{"formula": "copper indium gallium oxide Cu₃In₂GaO₆", "sg": "C2/m, no. 12", "xc": "DFT (PBEsol)", "bulk modulus B_0 [GPa]": 145}
{"formula": "Cu₂CdGeS₃Se", "sg": "Cm, no. 8", "xc": "LC-ωPBE", "bulk modulus B_0 [GPa]": 81}
{"formula": "Ti₄AgSiN₂", "sg": "P6̄m2, no. 187", "xc": "hybrid DFT (HSE06)", "bulk modulus B_0 [GPa]": 173}
{"formula": "Ca3Ag2", "sg": "P-3m1", "xc": "DFT (PBEsol)", "bulk modulus B_0 [GPa]": 32}
{"formula": "Na₄H₄TeS₃", "sg": "P1, no. 1", "xc": "DFT (PBEsol)", "bulk modulus B_0 [GPa]": 23}
{"formula": "Sr₄TeSe₃", "sg": "R3̄m, no. 166", "xc": "DFT (PBEsol)", "bulk modulus B_0 [GPa]": 43}
{"formula": "Ti-Ru-Zn-Cd compound Ti₆Ru₂ZnCd₃", "sg": "I4mm, no. 107", "xc": "DFT (PBEsol)", "bulk modulus B_0 [GPa]": 136}
{"formula": "titanium niobium silicide Ti₃NbSi₂", "sg": "Cmmm, no. 65", "xc": "DFT (PBEsol)", "bulk modulus B_0 [GPa]": 153}